Computed values

gas-phase dissociative electron attachment e⁻ + ZnH(OtBu) → Zn(OtBu) + H⁻ by CCSD(T)//ωB97X-D3(BJ) (remark: not checked against measurements) → thermochemical reaction threshold ΔE(0 K) 2.74 eV
gaseous Si(CH3)3(OCH(CH2N(CH3)2)(CH3)), 10 Pa in a N2 background of 100 Pa by unimolecular rate theory on ωB97M-V//PBE0-D3(BJ) (remark: this method missed its lab check on main-group rates; faster routes may be missing) → log10(k_max / s⁻¹) for total one-step unimolecular decomposition at 100 °C, with k_max an upper bound -22.7, log10(k_max / s⁻¹) for total one-step unimolecular decomposition at 200 °C, with k_max an upper bound -13.8, log10(k_max / s⁻¹) for total one-step unimolecular decomposition at 300 °C, with k_max an upper bound -7.6, log10(k_max / s⁻¹) for total one-step unimolecular decomposition at 400 °C, with k_max an upper bound -3.2, T at which k_uni,max = 0.01 s⁻¹ (upper bound, all one-step unimolecular decomposition channels) 435 °C
aqueous oxidation of the Si-As bond of Si(OH)3-AsH2 (a cluster model of arsenic-doped silicon) by H2O2, explicit solvation by 3 extra waters, 1 molar etchant, oxidation in more than one elementary step by ωB97M-V/SMD//B3LYP-D4 (remark: this method missed its lab check; in ωB97M-V/SMD it lies below a neighboring minimum, so is no barrier from that side) → first transition-state free energy with respect to infinitely separated reactants (silicon–oxygen bond formation and hydrogen transfer, 25 °C) 72.1 kJ/mol, relative Gibbs energy of TS2 (hydrogen transfer, 25 °C, separated reactants as zero) 69.5 kJ/mol
zinc blende Al0.75Sc0.25N doped with Zr on 12.5% of cation sites, charge-compensated by cation vacancies on 4.17% of cation sites, no applied stress, one SQS realization with cell contents Al28Sc12Zr6N48 by r2SCAN+rVV10 → volume per cation 24.08 Å3